First-principles data

At the ωB97M-V//ωB97X-D3(BJ) level, WCl5(NCO)⁺ → WCl5⁺ + NCO (gas phase) (remark: not checked against measurements) shows an energy of dissociation at 0 K of 1.16 eV. At the ωB97M-V//ωB97X-D3(BJ) level, the gas-phase dissociation Zr(iPr)Cl3⁺ → ZrCl3 + iPr⁺ (remark: not checked against measurements) shows an energy of dissociation at 0 K of 1.40 eV. According to ωB97M-V//ωB97X-D3(BJ), the dissociation of IrH(CO)3⁺ into IrH(CO)2 and CO⁺ in the gas phase (remark: not checked against measurements) has an energy of dissociation at 0 K of 7.82 eV. At the ωB97M-V//ωB97X-D3(BJ) level, the gas-phase dissociation Nb(NtBu)H2⁺ (rearranged) → Nb(NtBu)H⁺ + H (remark: not checked against measurements; a ground state's spin is unsure) shows an energy of dissociation at 0 K of 2.66 eV. At the ωB97M-V//ωB97X-D3(BJ) level, SiCl3Br⁻(g) → SiCl2Br(g) + Cl⁻(g) (remark: not checked against measurements) shows an energy of dissociation at 0 K of 1.97 eV. At the ωB97M-V//ωB97X-D3(BJ) level, the gas-phase dissociation OsCp2⁺ → OsCp⁺ + Cp (remark: not checked against measurements) shows an energy of dissociation at 0 K of 5.98 eV. According to ωB97M-V//ωB97X-D3(BJ), BH⁺ → H⁺ + B (gas phase) (remark: not checked against measurements) has an energy of dissociation at 0 K of 7.25 eV. At the ωB97M-V//ωB97X-D3(BJ) level, the gas-phase dissociation MoMeF4⁻ → MoF4⁻ + CH3 (remark: not checked against measurements) shows an energy of dissociation at 0 K of 2.20 eV.